When the reaction LaBr3* → La vacancy + LaBr3(g) at a top La atom (originally bonded to 9 F) on LaF3(0001) slab (periodic surface cell, 1.33 nm² in area) is calculated with rev-vdW-DF2//r²SCAN+rVV10 (remark: not checked against measurements), the etch product desorption energy is 5.91 eV.

We ran HSE06-D3(BJ)//r²SCAN+rVV10 on the reaction AlH* + 2 F* → Al vacancy + AlHF2(g) at a top Al atom (originally bonded to 2 O and 2 F) on amorphous Al2O3 with 7.2 F per nm² (1.11 nm² cell) (remark: not checked against measurements; one patch of a glass that a learned potential made; the surface is metastable, as it has a lower form) and found that its etch product desorption energy is 3.03 eV.

When the reaction MgI* + Cl* → Mg vacancy + MgClI(g) at a top Mg atom (originally bonded to 5 Cl) on MgCl2(10-14) (1.56 nm² cell) is calculated with rev-vdW-DF2//r²SCAN+rVV10 (remark: not checked against measurements), the etch product desorption energy is 2.87 eV.

We ran r²SCAN+rVV10 on the reaction Al(CH3)2* + F* → AlF(CH3)2(g) at the added Al atom (originally bonded to 5 F) on α-AlF3 (01-12) surface with one additional AlF3 unit on it (periodic surface cell, 1.92 nm² in area) (remark: not checked against measurements) and found that its etch product desorption energy is 2.94 eV.

We ran HSE06-D3(BJ)//r²SCAN+rVV10 on the reaction HfCl3* + F* → Hf vacancy + HfFCl3(g) at a top Hf atom (originally bonded to 6 F) on amorphous HfF4 (periodic surface cell, 1.39 nm² in area) (remark: not checked against measurements; a state may be metastable; one site of one small amorphous model) and found that its etch product desorption energy is 2.54 eV.

When the reaction Zr(OCH3)2* + 2 F* → Zr vacancy + ZrF2(OCH3)2(g) at a top Zr atom (originally bonded to 6 F) on β-ZrF4(100) (1.54 nm² cell) is calculated with ωB97M-V//r²SCAN+rVV10 (remark: not checked against measurements; a state may be metastable), the etch product desorption energy is 4.07 eV.

When the reaction Zn(en)* + 2 F* → Zn vacancy + ZnF2(en)(g) (en = ethylenediamine) at a top Zn atom (originally bonded to 4 F and 1 O) on fluorinated wurtzite ZnO(10-10), with 11.9 F per nm² (1.34 nm² cell) is calculated with HSE06-D3(BJ)//r²SCAN+rVV10 (remark: not checked against measurements; the surface is metastable, as it has a lower form), the etch product desorption energy is 2.90 eV.

We ran RPBE//r²SCAN+rVV10 on the reaction Zr(hfac)* + 3 F* → ZrF3(hfac)(g) at the added Zr atom (originally bonded to 6 F) on β-ZrF4(100) decorated with a single ZrF4 unit (periodic surface cell, 1.54 nm² in area) (remark: not checked against measurements) and found that its etch product desorption energy is -0.26 eV.

We ran RPBE//r²SCAN+rVV10 on the reaction Cu(C2H5)* + Cl* → Cu vacancy + CuCl(C2H5)(g) at a top Cu atom (originally bonded to 4 Cl) on CuCl2(001) slab (periodic surface cell, 1.67 nm² in area) (remark: not checked against measurements; a lower magnetic state may exist; a state may be metastable; an electron also moves, which the equation doesn't show; its electronic state is in doubt) and found that its etch product desorption energy is 1.38 eV.

We ran r²SCAN+rVV10 on the reaction InBr* + 2 F* → In vacancy + InF2Br(g) at a top In atom (originally bonded to 3 O and 3 F) on fluorinated In2O3(111) surface of the bixbyite phase at a F coverage of 3.4 nm⁻² (periodic surface cell, 1.78 nm² in area) (remark: not checked against measurements) and found that its etch product desorption energy is 6.33 eV.

When the reaction Hf(tfac)4* + 4 H* (on O) → Hf vacancy holding 4 H + Hf(tfac)4(g) (tfac = trifluoroacetylacetonate) at a top Hf atom (originally bonded to 5 O) on uncovered amorphous HfO2 surface (periodic surface cell, 1.19 nm² in area) is calculated with HSE06-D3(BJ)//r²SCAN+rVV10 (remark: not checked against measurements; a state may be metastable; crowded by its periodic images; one patch of a glass that a learned potential made), the etch product desorption energy is 2.51 eV.

We ran HSE06-D3(BJ)//r²SCAN+rVV10 on the reaction Co(hfac)2* → Co vacancy + Co(hfac)2(g) at a top Co atom (originally bonded to 5 Cl) on CoCl2(10-14) slab (periodic surface cell, 1.49 nm² in area) (remark: not checked against measurements; another spin state is close in energy; crowded by its periodic images) and found that its etch product desorption energy is 1.45 eV.

We ran RPBE//r²SCAN+rVV10 on the reaction La(CH3)3* → La vacancy + La(CH3)3(g) at a top La atom (originally bonded to 8 Cl) on LaCl3(10-10) slab (periodic surface cell, 1.96 nm² in area) (remark: not checked against measurements) and found that its etch product desorption energy is 1.15 eV.

We ran rev-vdW-DF2//r²SCAN+rVV10 on the reaction GaBr3* → Ga vacancy + GaBr3(g) at a top Ga atom (originally bonded to 3 F and 2 O) on surface-fluorinated β-Ga2O3(010), 11.6 F nm⁻² (periodic surface cell, 1.37 nm² in area) (remark: not checked against measurements; a state may be metastable; the surface is metastable, as it has a lower form) and found that its etch product desorption energy is 3.02 eV.

When the reaction Zr(NMe2)4* → Zr vacancy + Zr(NMe2)4(g) at a top Zr atom (originally bonded to already come out onto the surface, 6.4 Å from its site, and has 6 F) on F-terminated m-ZrO2(-111) (18.0 F nm⁻²) (on a reconstructed surface, cell area 1.33 nm²) is calculated with rev-vdW-DF2//r²SCAN+rVV10 (remark: not checked against measurements; a state may be metastable; includes a rearrangement of the surface; the surface has many rebuilt forms, and lower ones may exist; the surface is metastable, as it has a lower form), the etch product desorption energy is 2.74 eV.

When the reaction In(PMe3)* + 3 F* → In vacancy + InF3(PMe3)(g) at a top In atom (originally bonded to 6 F) on InF3(01-12) slab (periodic surface cell, 1.17 nm² in area) is calculated with rev-vdW-DF2//r²SCAN+rVV10 (remark: not checked against measurements), the etch product desorption energy is 4.28 eV.

We ran ωB97M-V//r²SCAN+rVV10 on the reaction Zr(PMe3)* + 4 F* → Zr vacancy + ZrF4(PMe3)(g) at a top Zr atom (originally bonded to already come out onto the surface, 6.4 Å from its site, and has 6 F) on F-terminated m-ZrO2(-111) (18.0 F nm⁻²) (on a reconstructed surface, cell area 1.33 nm²) (remark: not checked against measurements; a state may be metastable; the surface has many rebuilt forms, and lower ones may exist; the surface is metastable, as it has a lower form) and found that its etch product desorption energy is 2.97 eV.

When the reaction Zn(CH3)2* → Zn(CH3)2(g) at the added Zn atom (originally bonded to 5 F) on ZnF2(110) carrying one additional ZnF2 formula unit (periodic surface cell, 1.65 nm² in area) is calculated with HSE06-D3(BJ)//r²SCAN+rVV10 (remark: not checked against measurements; a state may be metastable), the etch product desorption energy is 0.82 eV.

We ran r²SCAN+rVV10 on the reaction CaBr* + F* → Ca vacancy + CaFBr(g) at a top Ca atom (originally bonded to 7 F) on CaF2(111) slab (periodic surface cell, 1.52 nm² in area) (remark: not checked against measurements) and found that its etch product desorption energy is 6.43 eV.

We ran RPBE//r²SCAN+rVV10 on the reaction Al(Me2amd)3* → Al vacancy + Al(Me2amd)3(g) (Me2amd = N,N'-dimethylacetamidinate) at a top Al atom (originally bonded to 4 F and 2 O) on amorphous AlOF (in a rebuilt form of the surface, 1.39 nm² cell) (remark: not checked against measurements; a state may be metastable; one site of one small amorphous model) and found that its etch product desorption energy is 0.17 eV.

We ran rev-vdW-DF2//r²SCAN+rVV10 on the reaction Sn(HCOO)* + 3 F* → Sn vacancy + SnF3(HCOO)(g) at a top Sn atom (originally bonded to 5 O and 1 F) on rutile SnO2(110) fluorinated to a coverage of 9.3 F atoms/nm² (periodic surface cell, 1.29 nm² in area) (remark: not checked against measurements; a state may be metastable; sensitive to the slab's thickness) and found that its etch product desorption energy is 4.40 eV.

When the reaction Ni(OiPr)* + Cl* → Ni vacancy + NiCl(OiPr)(g) at a top Ni atom (originally bonded to 5 Cl) on NiCl2(10-14) slab (periodic surface cell, 1.44 nm² in area) is calculated with RPBE//r²SCAN+rVV10 (remark: not checked against measurements), the etch product desorption energy is 0.54 eV.